vacancy-ordered double perovskite Cs2TiCl6 / r²SCAN / heat of formation -2.15 eV/atom; vs observed: formation enthalpy -1797 kJ/mol, or -2.069 eV/atom
CaAg2SiS3Se (P1) / HSE / heat of formation -0.89 eV/atom
ScHfV2P2 (I4mm) / GGA-PBEsol / heat of formation -1.16 eV/atom
BaCdO2 (R-3m) / vdW-DF-cx / heat of formation -2.00 eV/atom
Ta2WMoP4 (P-6m2) / RPA@r²SCAN / heat of formation -0.75 eV/atom
Ti2Co (I4/mcm) / GGA-PBEsol / heat of formation -0.29 eV/atom
BaAgN2 (P4/mmm) / HSE (remark: doubtful: it includes the strain energy of another functional's geometry) / heat of formation 0.98 eV/atom
MgSc2SiO6 (I4/m) / MACE-MPA-0 (machine-learned potential) / heat of formation -3.04 eV/atom